DFT results

Compound	Space group	System	Method	Result
La$_{3}$FeBi	R3m, No. 160	-	PBEsol+DMFT	maximum long-time d-shell magnetic moment in the paramagnetic phase 0.157 μB; maximum equal-time d-shell moment 1.679 μB; quasiparticle mass enhancement 1/Z 1.073
HfTaMn2	P4/mmm	-	PBEsol+DMFT	maximum long-time d-shell magnetic moment in the paramagnetic phase 0.278 μB; maximum equal-time d-shell moment 1.842 μB; quasiparticle mass enhancement 1/Z 1.343
L12 TaCo3	Pm-3m	+0.75% biaxial strain in the (001) plane	PBEsol+DMFT	maximum long-time d-shell magnetic moment in the paramagnetic phase 0.230 μB; maximum equal-time d-shell moment 1.445 μB; quasiparticle mass enhancement 1/Z 1.492
Li$_{2}$RuBr$_{6}$	R$\bar{3}$, No. 148	-	PBEsol+DMFT	maximum long-time d-shell magnetic moment in the paramagnetic phase 1.745 μB; maximum equal-time d-shell moment 2.143 μB